Computed values

r²SCAN run on AsHTi (space group F-43m) (remark: doubtful) finished: lowest Γ-point phonon frequency excluding acoustic modes (imaginary reported as negative) = -501.4 1/cm
r²SCAN run on CdMg2O4Zn (space group R3m) finished: lowest Γ-point phonon frequency excluding acoustic modes (imaginary reported as negative) = 99.23 1/cm, average electronic part of the relative permittivity = 4.059, static refractive index n(0) averaged over directions = 2.015, n_e − n_o = -0.011
MACE-MPA-0 (machine-learned potential) run on AuBiRb2 (space group Cmcm) finished: lowest Γ-point phonon frequency excluding acoustic modes (imaginary reported as negative) = 20.97 1/cm
PET-OMAD-S (machine-learned potential) run on BaMg2PtSi (space group I4mm) finished: lowest Γ-point phonon frequency excluding acoustic modes (imaginary reported as negative) = 83.94 1/cm
GGA-PBEsol run on Be2SSe (space group I-42d), at 8 GPa finished: lowest Γ-point phonon frequency excluding acoustic modes (imaginary reported as negative) = 154.8 1/cm, average electronic part of the relative permittivity = 5.948, static refractive index n(0) averaged over directions = 2.439, n_e − n_o = 0.001
GGA-PBEsol run on LaSc3O6 (space group R3) finished: lowest Γ-point phonon frequency excluding acoustic modes (imaginary reported as negative) = 115.6 1/cm, average electronic part of the relative permittivity = 4.915, static refractive index n(0) averaged over directions = 2.217, n_e − n_o = -0.081
r²SCAN run on SZr2 (space group P63/mmc) finished: lowest Γ-point phonon frequency excluding acoustic modes (imaginary reported as negative) = 85.36 1/cm
HSE run on IrLaSb2 (space group P4/nmm) finished: lowest Γ-point phonon frequency excluding acoustic modes (imaginary reported as negative) = 59.66 1/cm